crystal  space group  system  functional  remark  log10 of the oxygen solubility (atoms per host atom) at 100 °C  log10 of the oxygen solubility (atoms per host atom) at 400 °C  log10 of the oxygen solubility (atoms per host atom) at 800 °C
IrAl  Pm-3m, cubic  interstitial O atom (O_i), H2O/H2 atmosphere at 1 bar per gas, in the absence of compound formation  RPBE on rescaled r2SCAN geometries  not checked against measurements; the real crystal is probably full of vacancies, unlike this ideal one  -47.2  -26.9  -17.3